DFT results

* G-phase MnAl₁₂: r²SCAN (remark: metallic, and in good metals electrons carry most of the heat) K/G 1.26, v_l 7.45 km s⁻¹, v_t 4.63 km s⁻¹, mean sound velocity v_m 5.10 km s⁻¹, Debye temperature θ_D 604 K, κ_ph,min 1.5 W/(m·K)
* intermetallic DyMgPd [No. 189]: r²SCAN (remark: metallic, and in good metals electrons carry most of the heat) K/G 4.38, v_l 3.64 km s⁻¹, v_t 1.52 km s⁻¹, mean sound velocity v_m 1.72 km s⁻¹, Debye temperature θ_D 185 K, κ_ph,min 0.48 W/(m·K)
* Mo2RhPd [P4/mmm]: r²SCAN (remark: metallic, and in good metals electrons carry most of the heat) K/G 2.04, v_l 6.25 km s⁻¹, v_t 3.40 km s⁻¹, mean sound velocity v_m 3.80 km s⁻¹, Debye temperature θ_D 461 K, κ_ph,min 1.2 W/(m·K)
* strontium magnesium bismuth antimonide (Sr₂MgBiSb) [No. 36]: r²SCAN+rVV10 K/G 1.64, v_l 3.45 km s⁻¹, v_t 2.00 km s⁻¹, mean sound velocity v_m 2.22 km s⁻¹, Debye temperature θ_D 203 K, κ_ph,min 0.39 W/(m·K)
* sodium palladium oxide (NaPd₃O₄) [No. 223]: r²SCAN (remark: metallic, and in good metals electrons carry most of the heat) K/G 3.04, v_l 6.02 km s⁻¹, v_t 2.88 km s⁻¹, mean sound velocity v_m 3.24 km s⁻¹, Debye temperature θ_D 429 K, κ_ph,min 1.3 W/(m·K)
* intermetallic MnNiZnGa [No. 216]: r²SCAN (remark: metallic, and in good metals electrons carry most of the heat) K/G 4.10, v_l 4.70 km s⁻¹, v_t 2.02 km s⁻¹, mean sound velocity v_m 2.28 km s⁻¹, Debye temperature θ_D 289 K, κ_ph,min 0.88 W/(m·K)
* intermetallic La₂Pd₃PtIn₂ [No. 156]: r²SCAN (remark: metallic, and in good metals electrons carry most of the heat) K/G 2.84, v_l 3.76 km s⁻¹, v_t 1.84 km s⁻¹, mean sound velocity v_m 2.07 km s⁻¹, Debye temperature θ_D 219 K, κ_ph,min 0.53 W/(m·K)
* palladium copper germanide (Pd₄Cu₅Ge) [No. 2]: r²SCAN (remark: metallic, and in good metals electrons carry most of the heat) K/G 3.12, v_l 4.85 km s⁻¹, v_t 2.30 km s⁻¹, mean sound velocity v_m 2.58 km s⁻¹, Debye temperature θ_D 326 K, κ_ph,min 0.94 W/(m·K)